Calculated properties

DFT-HSE06 run on R-Nb2O5 (C2/m) finished: calculated minimum direct energy gap = 4.547 eV [experiment: Nb2O5 (orthorhombic, Pbam): band gap = 3.5 eV]